Simulation summary

r²SCAN run on rubidium lithium lead oxide Rb₂Li₂PbO₄ (No. 12) finished: Rb 4p PDOS per atom integrated over occupied states = 5.9, band center ε_4p − E_VBM of occupied Rb states = -9.92 eV, Pb 6s PDOS per atom integrated over occupied states = 1.0, band center ε_6s − E_VBM of occupied Pb states = -6.30 eV, Pb 6p PDOS per atom integrated over occupied states = 1.0, band center ε_6p − E_VBM of occupied Pb states = -2.60 eV
r²SCAN run on cesium silver aluminum fluoride Cs₂AgAl₃F₁₂ (No. 166) finished: F 2p PDOS per atom integrated over occupied states = 5.7, band center ε_2p − E_VBM of occupied F states = -4.45 eV